First-principles data

a-SiO2 (4.1 Si-CH3/nm²), Mo(CO)6 adsorbed, supercell area of 1.45 nm²; r2SCAN+rVV10 (remark: one patch of a glass that a learned potential made; the slab may have a lower form); adsorption-induced dipole moment per cell, positive if its positive end points away from the surface: -0.16 e Å; ZPVE contribution to the adsorption energy: 0.02 eV; entropy change upon adsorption within the harmonic approximation, T = 250 °C, p = 1 bar: -169 J/(mol K)